{"formula": "InGaP2", "sg": "Cm, no. 8", "case": "uniaxial strain ε = -0.75% along [100]", "xc": "GFN1-xTB (tight binding)", "E(ε) − E(0) [meV/atom]": 0.381, "uniaxial stress (tension positive) [GPa]": -0.662}
{"formula": "ZrGeSiO6", "sg": "P2, no. 3", "case": "keeping the TiGeSiO6 lattice", "xc": "mBJ", "remark": "doubtful", "CBM effective mass [m_0]": 4.48}